First-principles data

B2GP-PLYP-D3(BJ)//ωB97X-D3(BJ) run on gas-phase ion-pair dissociation e⁻ + AlH(NH2)2 → Al(NH2)2⁺ + H⁻ + e⁻ (remark: not checked against measurements) finished: E_th (thermochemical, 0 K) = 9.74 eV
rev-vdW-DF2 run on solid Ga(C2H6Se)Cl3 (C2H6Se has SMILES C[Se]C), molecular crystal, space group Pbcm, 4 formula units per primitive cell finished: mean r(Ga–Cl) = 2.192 Å, mean r(Ga–Se) = 2.497 Å, shortest intermolecular Cl···H distance = 2.76 Å, shortest intermolecular Cl···C distance = 3.48 Å, shortest Cl···Cl contact between neighboring molecules = 3.54 Å, shortest intermolecular Ga···Cl distance = 4.01 Å
rev-vdW-DF2 run on dissociation step *Mo(CO)3 → *Mo(CO)2 + *CO on the (111) facet of Mo finished: d_TS(Mo-C), breaking bond = 2.60 Å, ν_imag of the transition state (magnitude, slab frozen) = 66 cm⁻¹, q_ads(TS), net Bader charge = -2.52 e, zero-point energy contribution to the forward activation barrier = -0.09 eV
r2SCAN ΔSCF on r2SCAN+rVV10 geometries run on dried amorphous SiO2 surface with strained, exposed Si and a free OH density of 1.4 nm⁻², Al atom (in AlCl2; bonded to 2 Cl, and to 2 O of the surface) of reacted AlCl3 (split into AlCl2 (on O) and Cl (on Si)), 0.69 nm⁻² coverage (remark: its lab check passed, but had no case like this; one small patch, and a learned potential made the glass; the surface is metastable, as it has a lower form; its calibration, in a metal, may not carry over; other products may be lower) finished: Al 2p3/2 core ionization energy (relative to the vacuum level of the surface with no adsorbate, calibrated using one experimental peak) = 80.83 eV
scalar-relativistic r2SCAN run on free pair of neutral niobium and mercury atoms, lowest electronic state identified finished: E(HOMO) at a distance of 0.8 Å = -3.72 eV, E(HOMO) at a distance of 0.9 Å = -3.92 eV, E(HOMO) at a distance of 1 Å = -3.99 eV, E(HOMO) at a distance of 1.1 Å = -4.14 eV, E(HOMO) at a distance of 1.2 Å = -4.30 eV, E(HOMO) at a distance of 1.3 Å = -4.43 eV
r2SCAN-D4/SMD//B3LYP-D4 with no outer waters run on the aqueous equilibrium [Co(NO3)(H2O)5]⁺ + NO3⁻ ⇌ [Co(NO3)2(H2O)3] + 2 H2O, ligand, in any protonation state: nitrate (remark: the same calculation in ωB97M-V/SMD missed its lab check; the method's mean absolute error on like measurements is 8.8 log units) finished: log10 of the association constant at 25 °C = 1.9
a collision-limit estimate on r2SCAN-D4//PBE0-D3(BJ) run on gas-phase reaction Ti(NEt2)4 → Ti(NEt2)3 + NEt2 (remark: not checked against measurements) finished: maximum possible log10 k∞ at 200 °C, k∞ in s⁻¹ = -13.5, maximum possible log10 k∞ at 300 °C, k∞ in s⁻¹ = -7.6, maximum possible log10 k∞ at 400 °C, k∞ in s⁻¹ = -3.4
DFT-r2SCAN run on V_Si on the Si–Ti-terminated C49 TiSi2(001) surface, unreconstructed surface (remark: not checked against measurements; this ideal face wouldn't be stable in equilibrium) finished: effective energy of formation at 300 °C with respect to the bulk stoichiometric crystal = 0.90 eV
ωB97M-V/C-PCM//B3LYP-D4 run on the aqueous cleavage of the Si-Ge bond of Si(GeH3)(OH)2-GeH3 (a cluster model of SiGe) by water (helped by H3PO4), 3 further explicit waters, etchant at 1 mol/L, associative path (remark: this method missed its lab check) finished: Gibbs free energy change from the separated reactants to the product complex at 25 °C = -78.8 kJ mol⁻¹
PBE0-D3(BJ)/SMD//B3LYP-D4 run on the aqueous cleavage of the Si-O bond of Si(OH)2F-OSiH3 (a cluster model of SiO2) by two HF, 3 further explicit waters, etchant at 1 mol/L, its parts already together, associative path (remark: this method missed its lab check) finished: ΔG_RC relative to isolated reactants (T = 25 °C) = 13.2 kJ mol⁻¹, first transition-state Gibbs energy referenced to infinitely separated reactants (silicon–fluorine bond formation and 4 hydrogen transfers, 25 °C) = 47.7 kJ mol⁻¹, G_rel of the 1st intermediate (adduct, T = 25 °C, referenced to separated reactants) = 21.4 kJ mol⁻¹, free energy of the second transition state (2 hydrogen transfers) with respect to the isolated reactants at 25 °C = 22.8 kJ mol⁻¹, relative free energy at 25 °C of the adduct formed as the second intermediate, with the sum of the isolated reactants set to zero = 23.3 kJ mol⁻¹, Gibbs energy ΔG at 25 °C of transition state 3 (silicon–oxygen bond cleavage accompanied by hydrogen transfer) referenced to infinitely separated reactants = 48.7 kJ mol⁻¹
transition-state theory on HSE06-D3(BJ)//r2SCAN+rVV10 run on amorphous HfO2 with 6.7 OH per nm², reaction O-[C4H12NSi]* + Hf(OtBu)4 → O-Hf(OtBu)3* + [C4H12NSi]OtBu (Hf(OtBu)4 = tetrakis(tert-butoxo)hafnium) at a full inhibitor layer of bis(dimethylamino)dimethylsilane (bound by SiMe2(NMe2)2 + H* → SiC4H12N* + C2H7N; 1.7 per nm²), less one molecule per cell,, 1.19 nm² cell, gas at 10 Pa (remark: not checked against measurements; crowded by its periodic images; from a constrained structure, not a true saddle; one patch of a glass that a learned potential made; with estimated vibrations) finished: log₁₀ of the net reaction rate per surface site (s⁻¹) at 150 °C, side reactions ignored = -8.4, log₁₀ of the net reaction rate per surface site (s⁻¹) at 250 °C, side reactions ignored = -6.9, log₁₀ of the net reaction rate per surface site (s⁻¹) at 350 °C, side reactions ignored = -7.0
HSE06 on r2SCAN geometries run on Sb-doped Ge (Fd-3m, 3.4×10²⁰ cm⁻³, 0.781 at.% substitutional Sb), regularly spaced neutral dopants, constrained to the pristine r2SCAN cell, no SO coupling, CBM assigned to the L point (remark: this method missed its lab check; the sampled k-points may miss some valleys) finished: Fermi level with the valence band maximum set to zero = 1.014 eV, shift of the absorption edge to higher energy = 0.344 eV, electron conductivity effective mass = 0.146 m₀, unscreened plasma energy ħω_p = 1.80 eV
ωB97M-V without VV10//ωB97X-D3(BJ) run on gaseous TiCl3(OAc), name: (acetato)trichlorotitanium (remark: not checked against measurements) finished: static electronic polarizability (α_xx + α_yy + α_zz)/3 = 16.3 Å^3
rev-vdW-DF2 run on B2* on Ru(10-15) (remark: some starts fell apart, so it may be short-lived) finished: Bader net charge Q_ads = -0.16 e, work function change upon adsorption at one adsorbate per 1.35 nm² = 0.09 eV, top harmonic vibrational frequency of the adsorbed species = 1012 cm⁻¹
RPBE//rev-vdW-DF2 run on MoI4 adsorbed on the Si-terminated Mo5Si3(110) surface (remark: the same calculation in rev-vdW-DF2 missed its lab check; some starts fell apart, so it may be short-lived) finished: adsorption energy, with more negative values meaning stronger binding = -1.73 eV, E_form (ref. Mo(s), HI(g), H2(g)) = -2.86 eV
rev-vdW-DF2//r2SCAN+rVV10 run on Si(111) bearing one H per top Si atom, following adsorption of 3.5 HCl per nm², reaction HCl(g) → HCl(surface, split or whole), in-plane supercell area: 1.15 nm2 (remark: r2SCAN+rVV10 missed its lab check on metals; a rebuilt layer, which a real surface needn't reach) finished: integral reaction energy at this coverage, averaged from zero coverage = -0.65 eV, mean energy change of the reaction on going from 2.6 nm⁻² to this coverage = -0.95 eV